According to HSE06, Ta on Si's site in zinc-blende GeSi in F-43m has a dNN(Ta–Si) at q = +1 of 2.55 angstrom, a magnitude of the Ta displacement from its lattice site for defect charge +1 of 2.17 angstrom, a dNN(Ta–Si) at q = 0 of 2.52 angstrom, a magnitude of the Ta displacement from its lattice site for defect charge 0 of 2.23 angstrom, a dNN(Ta–Si) at q = -1 of 2.45 angstrom and a magnitude of the Ta displacement from its lattice site for defect charge -1 of 2.27 angstrom.
At the DD-RSH-CAM level, Ta_C in 4H-SiC (Wyckoff 2a site, 4-fold coordinated by Si, mean neighbour distance 1.89 Å) shows a dNN(Ta–Si) at q = 0 of 2.26 angstrom, a magnitude of the Ta displacement from its lattice site for defect charge 0 of 1.02 angstrom, a dNN(Ta–C) at q = -1 of 2.26 angstrom and a magnitude of the Ta displacement from its lattice site for defect charge -1 of 0.98 angstrom.